orthorhombic Ag2GeSTe2 (Cmc2_1, no. 36), (100) facet, 19.5 Å thin film | hybrid DFT (HSE06) | calculated bandgap energy: 1.0 eV
Ba4Mg3Zn (P4/mmm) | DFT (r2SCAN) | electronic density of states near the Fermi level (within about 0.4 eV): 0.898 states/eV per atom
mu-Ta7Ni6, (10-11) facet, 8.3 Å thin film | DFT (r2SCAN) | electronic density of states near the Fermi level (within about 0.2 eV): 1.019 states/eV per atom
V7Ge (I4/mmm), (100) surface, 4.2 Å film | DFT (r2SCAN) | electronic density of states near the Fermi level (within about 0.2 eV): 1.017 states/eV per atom
orthorhombic SrCuO2, F atom occupying an O lattice site (3-fold site), 1 out of 16 | DFT (PBEsol) | substitution energy E_sub: -0.6 eV
Fe8Al2Si (C2/m), (100) surface, 15.0 Å film | HISS | total magnetic moment per atom: 2.0 μB/atom
orthorhombic Ca2NiCuSn4 (Amm2, no. 38), (010) facet, 6.5 Å thin film | DFT (r2SCAN) | electronic density of states near the Fermi level (within about 0.2 eV): 0.527 states/eV per atom
BaLaTe2 (R3m), Eu substituting for Ba, 1 in 7 | DFT (PBEsol) | substitution energy E_sub: 0.3 eV
tetragonal MgNi3 (P-4m2, no. 115), neutral Mg antisite on the Ni site (16-fold site), supercell size: 24 atoms, chemical potential limit: Mg-rich | DFT (r2SCAN) | defect formation enthalpy ΔHf: -1.3 eV
cubic pyrochlore calcium pyroniobate, Ag atom occupying a Ca lattice site, 1 out of 8 | DD-RSH-CAM | calculated occupied-unoccupied gap: 2.765 eV | M_tot per cell: 1 μB | maximum atom-resolved spin moment: 0.485 μB
orthorhombic AlNbO4 (aluminum niobate) (P2_12_12, no. 18), (010) facet, 9.9 Å thin film | hybrid DFT (HSE06) | γ_surf: 1.2 J/m²
rhombohedral NbWPtAl3 (R3m, no. 160) | hybrid DFT (HSE06) | elastic Debye temperature θD: 475.8 K
La3Ir2 (R-3), Gd substituting for La (14-fold site), 1 in 18 | DFT (r2SCAN) | electronic density of states near the Fermi level (within about 0.4 eV): 0.747 states/eV per atom | near-EF spin polarization: -1.62 % | M_tot per cell: 6.403 μB | maximum atom-resolved spin moment: 7.152 μB
monoclinic Cu2CdIn2Se5 (Cm, no. 8) | DFT (r2SCAN) | formation energy: -0.6 eV per atom
rhombohedral KSnF3 (potassium trifluorostannate(II)) (R-3, no. 148), (10-11) facet, 21.4 Å thin film | hybrid DFT (HSE06) | γ_surf: 0.2 J/m²
Cu5Si (P-62m), (10-10) surface, 7.6 Å film | hybrid DFT (HSE06) (remark: doubtful) | electronic density of states near the Fermi level (within about 0.2 eV): 0.307 states/eV per atom
orthorhombic Si2GeSn (Fmm2, no. 42), (100) facet, 12.1 Å thick hydrogen-passivated film | hybrid DFT (HSE06) | calculated minimum direct band gap: 1.552 eV
Pd8Zn3P2 (Cmmm), (110) surface, 13.0 Å film | DFT (r2SCAN) | workfunction: 4.6 eV
ZrAgAl, (001)-oriented slab, ≈11-Å-thick layer with the outermost Ag substituted by Cu, indices in the ordered crystal's lattice basis | HISS+SOC | workfunction: 3.8 eV
orthorhombic Ce2Ni2Sn (Immm, no. 71) | DFT (PBEsol) | electronic density of states near the Fermi level (within about 0.2 eV): 2.145 states/eV per atom | near-EF spin polarization: 26.95 % | maximum atom-resolved spin moment: 0.246 μB
trigonal W3MoS5Te3 (P3m1, no. 156), Bi atom occupying a Te lattice site (site 1 of 3), 1 out of 9 | optB88-vdW (remark: doubtful: it includes the strain energy of another functional's geometry) | substitution energy E_sub: 0.9 eV
orthorhombic Sr4TiRuO8 (Cmmm, no. 65) | DFT-LDA (remark: doubtful: it includes the strain energy of another functional's geometry) | energy relative to the composition-weighted average of Sr2TiO4 and Sr2RuO4 in their I4/mmm forms: 7.861 meV atom⁻¹
monoclinic N5S5Cl (C2/c, no. 15), As atom occupying a N lattice site (site 1 of 3), 1 out of 20 | rVV10 | substitution energy E_sub: -0.2 eV
cubic BaLa2O4 (Fd-3m, no. 227), Y atom occupying a La lattice site, 1 out of 8 | DFT (PBEsol) | substitution energy E_sub: -0.5 eV
FeAu4 (I4/mmm), (101) surface, 8.4 Å film | HISS | total magnetic moment per atom: 0.7 μB/atom
cubic HfPtNiIn (F-43m, no. 216) | DFT (PBEsol) | formation energy: -0.6 eV per atom
rhombohedral Li3TaSSe3 (R3m, no. 160) | hybrid DFT (HSE06) | calculated largest gap near EF: 3.638 eV | calculated occupied-unoccupied gap: 3.638 eV
trigonal MnTa2S4Se2 (P3m1, no. 156), vanadium atom occupying a Ta lattice site (site 1 of 2), 1 out of 8 | DFT (PBEsol) (remark: not the ground state; doubtful: it includes the strain energy of another functional's geometry) | substitution energy E_sub: 0.7 eV
trigonal WTi2SiC4 (P3m1, no. 156) | DFT (PBEsol) | electronic density of states near the Fermi level (within about 0.4 eV): 0.349 states/eV per atom
trigonal Nb8CN3 (P-3m1, no. 164), Cl atom occupying a N lattice site (site 2 of 2), 1 out of 12 | DFT (PBEsol) | substitution energy E_sub: 4.7 eV
rhombohedral Zr3Ru4Ga (R-3m, no. 166), neutral Ru antisite on the Zr site (8-fold site), 32-site supercell | DFT (r2SCAN) | electronic density of states near the Fermi level (within about 0.4 eV): 0.459 states/eV per atom
trigonal InAl5As3Sb3 (P3m1, no. 156), neutral Al antisite on the Sb site (site 3 of 3), 36-site supercell | vdW-DF-cx (remark: doubtful: the moment doesn't fit the electron count, so bands are partly filled on this k-mesh) | M_tot per cell: 0.667 μB | maximum atom-resolved spin moment: 0.190 μB